When BeSiTa (space group P6_3/mmc) is calculated with r²SCAN, the rigidity modulus is 127 GPa and the tensile modulus is 313 GPa.

When Be4B6O12S (space group R3c) is calculated with r²SCAN, the rigidity modulus is 125 GPa and the tensile modulus is 311 GPa.

We ran r²SCAN on RuAl3 (space group Pm-3m) and found that its rigidity modulus is 75 GPa and its tensile modulus is 194 GPa.

We ran r²SCAN+U on CrMnNbO6 (space group P4_2nm) and found that its rigidity modulus is 115 GPa and its tensile modulus is 295 GPa.

We ran r²SCAN+rVV10 on SeTeY2 (space group R-3m) and found that its rigidity modulus is 33 GPa and its tensile modulus is 86 GPa.

We ran r²SCAN on Ge9N10O3 (space group P6_3/m) and found that its rigidity modulus is 53 GPa and its tensile modulus is 138 GPa.

We ran r²SCAN on Hf5Si3 (space group P6_3/mcm) and found that its rigidity modulus is 96 GPa and its tensile modulus is 237 GPa.

When B2 CoHf (space group Pm-3m) is calculated with r²SCAN+rVV10, the rigidity modulus is 87 GPa and the tensile modulus is 220 GPa.

We ran r²SCAN+rVV10 on Sb2Te (space group P-3m1) and found that its rigidity modulus is 8 GPa and its tensile modulus is 21 GPa.

When Hg2Sn17 (space group Fd-3m) is calculated with r²SCAN+rVV10, the rigidity modulus is 23 GPa and the tensile modulus is 58 GPa.

We ran r²SCAN on AgBa2H2InP2 (space group Pmna) and found that its rigidity modulus is 26 GPa and its tensile modulus is 66 GPa.

We ran r²SCAN on HgNi (space group Pm-3m) and found that its rigidity modulus is 27 GPa and its tensile modulus is 75 GPa.

We ran r²SCAN on BaLa4O13Si3 (space group P-3) and found that its rigidity modulus is 53 GPa and its tensile modulus is 140 GPa.

We ran r²SCAN on Ni4P4Zr5 (space group I4/m) and found that its rigidity modulus is 99 GPa and its tensile modulus is 249 GPa.

We ran GGA-PBEsol on Bi4O12Ra3 (space group P4/mmm) and found that its rigidity modulus is 52 GPa and its tensile modulus is 133 GPa.

When AsGeLiO5 (space group C2/m) is calculated with r²SCAN, the rigidity modulus is 44 GPa and the tensile modulus is 111 GPa.